1. In<sub>2</sub>RhS<sub>4</sub> (Imma), nitrogen substituting for sulfur (next to 3 In and 1 Rh), 1 in 16: r2SCAN a-axis lattice constant 7.385 Å, b lattice parameter 7.568 Å, cell parameter along the c axis 10.32 Å, doped-site bond distance d<sub>avg</sub>, averaged over the 4 nearest neighbours 2.185 Å, ΔV/V (per-atom volumes) -3.244 %
2. AlCuPtIr (F-43m), iron substituting for platinum, 1 in 8: r2SCAN a-axis lattice constant 5.980 Å, doped-site bond distance d<sub>avg</sub>, averaged over the 8 nearest neighbours 2.598 Å, ΔV/V (per-atom volumes) -0.271 %
3. chalcopyrite InCuS<sub>2</sub>, platinum substituting for copper, 10% Pt: r2SCAN a-axis lattice constant 5.532 Å, cell parameter along the c axis 11.15 Å, doped-site bond distance d<sub>avg</sub>, averaged over the 4 nearest neighbours 2.382 Å, ΔV/V (per-atom volumes) 0.603 %
4. Sc5Ge3 (P63/mcm), Al substituting for Ge, 1 in 12: r2SCAN a-axis lattice constant 7.954 Å, cell parameter along the c axis 5.917 Å, doped-site bond distance d<sub>avg</sub>, averaged over the 11 nearest neighbours 3.004 Å, ΔV/V (per-atom volumes) 0.761 %
5. LaPd2Au (Pmma): r2SCAN a-axis lattice constant 5.404 Å, b lattice parameter 4.374 Å, cell parameter along the c axis 6.965 Å, mass per unit volume 11.07 g/cm³, average distance from each atom to its closest neighbor 2.778 Å, min. internuclear distance 2.702 Å
6. SnGeSSe (Pmmn): PBEsol a-axis lattice constant 3.977 Å, b lattice parameter 5.656 Å, cell parameter along the c axis 7.984 Å, mass per unit volume 5.591 g/cm³, average distance from each atom to its closest neighbor 2.756 Å, min. internuclear distance 2.705 Å
7. Al<sub>4</sub>GaInP<sub>6</sub> (P3m1): r2SCAN a-axis lattice constant 3.919 Å, cell parameter along the c axis 19.24 Å
8. Rb<sub>4</sub>Cl<sub>3</sub>Br (I4/mmm): r2SCAN a-axis lattice constant 6.703 Å, cell parameter along the c axis 13.38 Å